With DFT (PBEsol), we obtain for As2 B5 N3 (Cm) (-1% (001) biaxial strain) a density of states within about 0.2 eV of the Fermi level of 0.065 states/eV per atom, an energy relative to the unstrained cell of 2.527 meV/atom and a mean in-plane stress, positive in tension of -4.253 GPa.
With DD-RSH-CAM, we obtain for alpha-CO (P2₁3) (at a pressure of 1 GPa) a calculated band gap of 12.16 eV.
With DFT (PBEsol), we obtain for Al1 Pd2 Pt1 (Fmmm) (uniaxially strained by -2% along [100]) a volume of 14.4 Å³ per atom.
Calculations on Cu1 O3 Sn2 (P4mm) (uniaxially strained by -0.75% along [110]) with r²SCAN+D3(BJ) yield a density of states within about 0.4 eV of the Fermi level of 0.235 states/eV per atom, an energy relative to the unstrained cell of 0.614 meV/atom and a uniaxial stress, positive in tension of -1.452 GPa.
Calculations on Rh (uniaxially strained by +1% along [110]) with r2SCAN meta-GGA yield a density of 12.40 g/cm³, a mean distance to the nearest neighbour of 2.685 Å, a shortest distance from Rh to its first shell of neighbours of 2.685 Å, a longest distance from Rh to its first shell of neighbours of 2.714 Å and a mean transverse strain of -0.237 %. When unstrained Rh (Fm-3m) is measured, the density is 12.42 g/cm³ (293 K, X-ray).
Calculations on Ca1 O3 Sn1 (R-3) (+0.75% [0001]/[1-100] shear strain) with LMBJ (remark: doubtful) yield a hole mass (harmonic mean over directions) of 2.628 m_e.
With r2SCAN meta-GGA, we obtain for In4 Mg4 Sn1 (Cm) a calculated band gap of 0.00 eV.
With r²SCAN+SOC, we obtain for S4 Ta1 V1 (P-1) (remark: doubtful: it includes the strain energy of another functional's geometry) an energy relative to the P2/c order of -1.327 meV/atom.
With r2SCAN meta-GGA, we obtain for Al1 O6 Sc3 (R3) (remark: doubtful) an electron effective mass of 2.36 electron masses.
With DFT (PBEsol), we obtain for Ni5 Ru4 (I4/m) a density of 10.74 g/cm³, a mean distance to the nearest neighbour of 2.468 Å, a lattice constant a of 9.078 Å, a lattice constant c of 2.619 Å and a mean distance from the Ru site to its 13 nearest neighbours of 2.642 Å.
With r²SCAN+D3(BJ), we obtain for CS2 (P42/mnm) a bulk modulus of 5 GPa.
Calculations on Gd3 Si7 (Cmmm) with DFT (PBEsol) yield a density of states within about 0.2 eV of the Fermi level of 0.321 states/eV per atom, a spin polarisation near the Fermi level of -14.65 % and a largest spin moment on one atom of 6.989 μB.
Calculations on Rb8 S1 Se1 Te2 (P2/m) with r²SCAN50 yield a calculated smallest direct gap of 4.641 eV.
With DFT (PBEsol), we obtain for Eu2MgZnAl6 (C222) a volume of 20.7 Å³ per atom.
Calculations on Ga1 In1 S1 Se1 (Pmn2₁) (+1% (001) biaxial strain) with GW (G₀W₀@PBEsol) yield a calculated smallest direct gap of 2.263 eV.
With PET-OMAD-S+D3(BJ) (machine-learned potential), we obtain for AsCl5 (C2/m) (at 1 GPa) a volume of 23.4 Å³ per atom.
Calculations on Mg2HgCdSe4 (P31m) with HSE06 hybrid DFT yield a calculated band gap of 1.65 eV.
With HSE12s, we obtain for Co1 Rh4 Si2 (R-3m) (up-up-down spin configuration) a magnetic moment of 0.14 μB per atom.
With HSE06 hybrid DFT, we obtain for Li2 O6 Se1 Si1 (R3) a bulk modulus of 106 GPa.
With N12-SX, we obtain for Br6 Cs1 Os1 (R-3m) a magnetic moment of 0.38 μB per atom.
With SevenNet-l3i5 (machine-learned potential), we obtain for Ni7 Pt1 (P-6m2) (+1.2% (0001) biaxial strain) a volume of 11.6 Å³ per atom.
Calculations on Sr2PtAuIn12 (I4/mmm) with vdW-DF-C09 yield a volume of 26.2 Å³ per atom.
With r2SCAN meta-GGA, we obtain for Au5NiSb (P4/mmm) (on the lattice of Au5NiAs) a density of states within about 0.2 eV of the Fermi level of 0.449 states/eV per atom, a shear modulus (Hill average) of 31.85 GPa, a Young's modulus (Hill average) of 89.56 GPa, an elastic constant C11 of 189.2 GPa, an elastic constant C12 of 125.3 GPa and an elastic constant C13 of 153.8 GPa.
Calculations on Ag2 Li1 Se4 Ta1 (I-4) (-4.5% [100] uniaxial strain, lateral dimensions fixed) with GLLB-SC (remark: doubtful) yield a hole mass (harmonic mean over directions) of 1.248 m_e.
With r²SCAN+D3(BJ), we obtain for γ-GaSe (+2.4% [1-100] uniaxial strain, lateral dimensions fixed) an energy relative to the unstrained cell of 4.335 meV/atom and a uniaxial stress, positive in tension of 2.423 GPa.
With r2SCAN meta-GGA, we obtain for As1 In6 P4 Sb1 (P3m1) (-1% (0001) biaxial strain) a lattice constant a of 4.220 Å, a lattice constant c of 21.23 Å, a density of 5.121 g/cm³, a mean distance to the nearest neighbour of 2.590 Å, a shortest distance from In to its first shell of neighbours of 2.562 Å and a longest distance from In to its first shell of neighbours of 2.830 Å.
Calculations on Co1 Ge2 Mn3 V2 (R3m) with DFT (PBEsol) (remark: doubtful: the average over energy may be far from the value at the Fermi level itself, and can even change the other way) yield a density of states within about 0.2 eV of the Fermi level of 0.314 states/eV per atom.
Calculations on Br1 Mg1 O6 Tl1 (P-31m) with MACE-MPA-0 (machine-learned potential) yield a formation energy of -0.46 eV per atom.
With vdW-DF3-opt1, we obtain for La2 Mg1 Se6 Si1 (R-3) (remark: doubtful: it includes the strain energy of another functional's geometry) a formation energy of -1.31 eV per atom.
With r2SCAN meta-GGA, we obtain for Al2 C2 Mo1 Nb3 (P3m1) a density of states within about 0.2 eV of the Fermi level of 0.365 states/eV per atom, a shear modulus (Hill average) of 121.5 GPa, a Young's modulus (Hill average) of 299.9 GPa, an elastic constant C11 of 330.7 GPa, an elastic constant C12 of 93.68 GPa and an elastic constant C13 of 134.5 GPa.
Calculations on Se4 Sn5 Te1 (I4/mmm) with TPSS yield a reflectance at 589 nm of 64.03 %, a refractive index at 589 nm of 4.857, an extinction coefficient at 589 nm of 4.439, a refractive index at 193 nm of 1.306 and an extinction coefficient at 193 nm of 1.713.
Calculations on Ba7 O2 Y3 (Cmmm) with r2SCAN meta-GGA yield a density of states within about 0.4 eV of the Fermi level of 1.418 states/eV per atom.